amorphous Ga-Zn oxide (Ga:Zn = 1:1), O atom (bonded to 2 Ga and 1 Zn; 2.42 Å from the defect) at interstitial H (charge +1; as a hydroxyl; nearest metals Ga at 2.4 Å, Zn at 2.7 Å, Ga at 2.8 Å, Zn at 2.8 Å and Ga at 3.4 Å) by LAK on r²SCAN geometries (remark: such values missed their lab check; a learned potential made the glass) -> ¹⁷O quadrupole coupling C_Q (eQV_zz/h) 4.56 MHz
amorphous indium gallium zinc oxide with an atomic ratio of In:Ga:Zn = 1:2:1, O atom (bonded to 1 In, 1 Ga and 2 Zn; 2.63 Å from the defect) at an O vacancy (charge 0; the missing O was bonded to 2 In and 1 Ga; nearest metals Zn at 1.5 Å, Ga at 1.8 Å, In at 2.2 Å, In at 2.4 Å and In at 3.7 Å) by DFT-r2SCAN (remark: such values missed their lab check; a learned potential made the glass) -> ¹⁷O quadrupole coupling C_Q (eQV_zz/h) -4.81 MHz, EFG tensor asymmetry 0.61
amorphous indium gallium zinc oxide with an atomic ratio of In:Ga:Zn = 5:1:3, O atom (bonded to 1 In, 1 Ga and 2 Zn; to 1 Ga and 2 Zn without the defect; 2.73 Å from the defect) at an O vacancy holding one H (charge +1; as H on metal; the missing O was bonded to 2 In and 2 Zn; nearest metals In at 1.9 Å, Zn at 2.0 Å, Zn at 2.4 Å, In at 2.6 Å and Ga at 3.5 Å) by LAK on r²SCAN geometries (remark: such values missed their lab check; a learned potential made the glass) -> ¹⁷O quadrupole coupling C_Q (eQV_zz/h) 2.44 MHz
amorphous In-Zn mixed oxide with a molar In-to-Zn ratio of 2:1, O atom (bonded to 3 In and 1 Zn at 2.06 to 2.30 Å), defect-free, melt-quenched sample 6 by LAK on r²SCAN geometries (remark: such values missed their lab check; a learned potential made the glass) -> ¹⁷O quadrupole coupling C_Q (eQV_zz/h) 1.28 MHz
a-Ga2O3, O atom (bonded to 3 Ga; 3.31 Å from the defect) at an O vacancy holding one H (charge +1; as H on metal; the missing O was bonded to 3 Ga; nearest metals Ga at 1.7 Å, Ga at 2.1 Å, Ga at 2.3 Å, Ga at 3.3 Å and Ga at 3.3 Å) by LAK on r²SCAN geometries (remark: such values missed their lab check; a learned potential made the glass) -> ¹⁷O quadrupole coupling C_Q (eQV_zz/h) 5.36 MHz
amorphous indium gallium zinc oxide with an atomic ratio of In:Ga:Zn = 1:4:1, O atom (bonded to 1 In and 2 Ga at 1.82 to 2.16 Å), defect-free, melt-quenched sample 7 by r²SCAN with semicore states (remark: such values missed their lab check; a learned potential made the glass) -> ¹⁷O quadrupole coupling C_Q (eQV_zz/h) 4.96 MHz
amorphous In-Ga mixed oxide with a molar In-to-Ga ratio of 1:5, O atom (bonded to 3 In and 1 Ga; 3.05 Å from the defect) at interstitial H (charge +1; as a hydroxyl; nearest metals Ga at 2.4 Å, Ga at 2.6 Å, Ga at 2.7 Å, In at 2.8 Å and In at 2.9 Å) by LAK on r²SCAN geometries (remark: such values missed their lab check; a learned potential made the glass) -> ¹⁷O quadrupole coupling C_Q (eQV_zz/h) 2.43 MHz
amorphous In-Ga mixed oxide with a molar In-to-Ga ratio of 3:1, O atom (bonded to 4 In; 3.83 Å from the defect) at an O vacancy holding two H (charge +2; as one H on metal and a hydroxyl; the missing O was bonded to 2 In and 2 Ga; nearest metals Ga at 1.8 Å, In at 2.4 Å, Ga at 2.4 Å, In at 2.4 Å and Ga at 3.4 Å) by HSE06 on r²SCAN geometries (remark: such values missed their lab check; a learned potential made the glass) -> ¹⁷O quadrupole coupling C_Q (eQV_zz/h) -2.58 MHz
amorphous indium gallium zinc oxide with an atomic ratio of In:Ga:Zn = 5:1:6, O atom (bonded to 2 In and 2 Zn; 3.29 Å from the defect) at an O vacancy with one H 3.3 Å away (charge -1; as H on metal; the missing O was bonded to 2 In and 2 Zn; the metals nearest to the vacant site are In at 1.6 Å, Zn at 1.8 Å, Zn at 2.0 Å, Zn at 2.3 Å and Zn at 3.6 Å) by DFT-r2SCAN (remark: such values missed their lab check; a learned potential made the glass; it may ionize in a larger cell; metals trap two of the electrons, and in HSE06 such forms are almost never as stable as charge +1) -> ¹⁷O quadrupole coupling C_Q (eQV_zz/h) 2.47 MHz, EFG tensor asymmetry 0.29
amorphous In-Zn mixed oxide with a molar In-to-Zn ratio of 1:5, O atom (bonded to 3 In and 1 Zn; 3.41 Å from the defect) at an O vacancy (charge +2; the missing O was bonded to 1 In and 3 Zn; nearest metals Zn at 2.4 Å, Zn at 2.5 Å, Zn at 2.7 Å, Zn at 3.1 Å and In at 3.1 Å) by DFT-r2SCAN (remark: such values missed their lab check; a learned potential made the glass; includes a lasting rearrangement of the glass) -> ¹⁷O quadrupole coupling C_Q (eQV_zz/h) -2.91 MHz, EFG tensor asymmetry 0.44
amorphous indium gallium zinc oxide with an atomic ratio of In:Ga:Zn = 2:3:1, O atom (bonded to 1 In and 2 Ga at 1.83 to 2.18 Å) (the lower in coupling of 2 such), defect-free, melt-quenched sample 7 by LAK on r²SCAN geometries (remark: such values missed their lab check; a learned potential made the glass) -> ¹⁷O quadrupole coupling C_Q (eQV_zz/h) 2.84 MHz
amorphous In-Ga-Zn oxide (In:Ga:Zn = 10:1:1), O atom (bonded to 4 In at 2.15 to 2.29 Å), defect-free, quenched sample 5 by r²SCAN with semicore states (remark: such values missed their lab check; a learned potential made the glass) -> ¹⁷O quadrupole coupling C_Q (eQV_zz/h) -2.61 MHz
amorphous In-Zn mixed oxide with a molar In-to-Zn ratio of 1:2, O atom (bonded to 4 Zn at 1.93 to 2.02 Å), defect-free, melt-quenched sample 3 by r²SCAN with semicore states (remark: such values missed their lab check; a learned potential made the glass) -> ¹⁷O quadrupole coupling C_Q (eQV_zz/h) 1.90 MHz
amorphous In-Ga-Zn oxide (In:Ga:Zn = 2:1:3), O atom (bonded to 1 Ga and 2 Zn at 1.81 to 1.98 Å), defect-free, quenched sample 7 by LAK on r²SCAN geometries (remark: such values missed their lab check; a learned potential made the glass) -> ¹⁷O quadrupole coupling C_Q (eQV_zz/h) 3.00 MHz
amorphous Ga-Zn mixed oxide with a molar Ga-to-Zn ratio of 5:1, O atom (bonded to 3 Ga and 1 Zn; to 2 Ga and 1 Zn without the defect; 2.71 Å from the defect) at an O vacancy (charge 0; the missing O was bonded to 3 Ga; nearest metals Ga at 1.6 Å, Ga at 1.6 Å, Ga at 2.9 Å, Zn at 3.7 Å and Ga at 3.7 Å) by DFT-r2SCAN (remark: such values missed their lab check; a learned potential made the glass) -> ¹⁷O quadrupole coupling C_Q (eQV_zz/h) -2.79 MHz, EFG tensor asymmetry 0.29
amorphous In-Zn oxide (In:Zn = 5:1), O atom (bonded to 4 In at 2.18 to 2.29 Å), defect-free, quenched sample 5 by LAK on r²SCAN geometries (remark: such values missed their lab check; a learned potential made the glass; the sign means little, as η is near 1) -> ¹⁷O quadrupole coupling C_Q (eQV_zz/h) -1.98 MHz
amorphous Ga-Zn mixed oxide with a molar Ga-to-Zn ratio of 2:1, O atom (bonded to 1 Ga and 2 Zn at 1.79 to 2.00 Å), defect-free, melt-quenched sample 3 by r²SCAN with semicore states (remark: such values missed their lab check; a learned potential made the glass; the sign means little, as η is near 1) -> ¹⁷O quadrupole coupling C_Q (eQV_zz/h) -4.51 MHz
amorphous In-Ga-Zn oxide (In:Ga:Zn = 3:2:1), O atom (bonded to 3 In at 2.06 to 2.13 Å), defect-free, quenched sample 8 by LAK on r²SCAN geometries (remark: such values missed their lab check; a learned potential made the glass) -> ¹⁷O quadrupole coupling C_Q (eQV_zz/h) 4.19 MHz
amorphous In-Ga-Zn oxide (In:Ga:Zn = 1:3:6), O atom (bonded to 2 In and 2 Zn; 3.70 Å from the defect) at an O vacancy holding one H (charge -1; as H on metal; the missing O was bonded to 1 In, 1 Ga and 2 Zn; nearest metals Zn at 1.5 Å, Ga at 1.7 Å, Zn at 2.0 Å, In at 2.6 Å and Ga at 3.5 Å) by DFT-r2SCAN (remark: such values missed their lab check; a learned potential made the glass; metals trap two of the electrons, and in HSE06 such forms are almost never as stable as charge +1) -> ¹⁷O quadrupole coupling C_Q (eQV_zz/h) -2.25 MHz, EFG tensor asymmetry 0.79
a-In2O3, O atom (bonded to 3 In; 3.08 Å from the defect) at an O vacancy holding one H (charge +1; as H on metal; the missing O was bonded to 4 In; nearest metals In at 2.3 Å, In at 2.4 Å, In at 2.5 Å, In at 2.6 Å and In at 3.5 Å) by HSE06 on r²SCAN geometries (remark: such values missed their lab check; a learned potential made the glass) -> ¹⁷O quadrupole coupling C_Q (eQV_zz/h) 5.91 MHz
amorphous Ga-Zn oxide (Ga:Zn = 1:2), O atom (bonded to 1 Ga and 2 Zn; 2.90 Å from the defect) at an O vacancy (charge 0; the missing O was bonded to 1 Ga and 2 Zn; nearest metals Zn at 1.3 Å, Ga at 1.6 Å, Zn at 1.7 Å, Zn at 3.4 Å and Ga at 3.5 Å) by HSE06 on r²SCAN geometries (remark: such values missed their lab check; a learned potential made the glass) -> ¹⁷O quadrupole coupling C_Q (eQV_zz/h) -3.42 MHz
amorphous Ga-Zn mixed oxide with a molar Ga-to-Zn ratio of 1:5, O atom (bonded to 4 Zn at 1.95 to 2.01 Å), defect-free, melt-quenched sample 6 by r²SCAN with semicore states (remark: such values missed their lab check; a learned potential made the glass) -> ¹⁷O quadrupole coupling C_Q (eQV_zz/h) 2.13 MHz
amorphous In-Ga-Zn oxide (In:Ga:Zn = 2:1:2), O atom (bonded to 1 In and 2 Zn; 3.45 Å from the defect) at interstitial H (charge +1; as a hydroxyl; nearest metals Zn at 2.5 Å, In at 2.6 Å, In at 2.7 Å, Zn at 2.9 Å and In at 3.1 Å) by LAK on r²SCAN geometries (remark: such values missed their lab check; a learned potential made the glass) -> ¹⁷O quadrupole coupling C_Q (eQV_zz/h) 4.39 MHz
amorphous In-Zn mixed oxide with a molar In-to-Zn ratio of 1:1, O atom (bonded to 1 In and 3 Zn; 2.93 Å from the defect) at an O vacancy holding one H (charge +1; as H on metal; the missing O was bonded to 1 In and 3 Zn; nearest metals Zn at 2.0 Å, In at 2.2 Å, Zn at 2.3 Å, In at 3.0 Å and Zn at 3.1 Å) by DFT-r2SCAN (remark: such values missed their lab check; a learned potential made the glass; includes a lasting rearrangement of the glass) -> ¹⁷O quadrupole coupling C_Q (eQV_zz/h) -1.44 MHz, EFG tensor asymmetry 0.72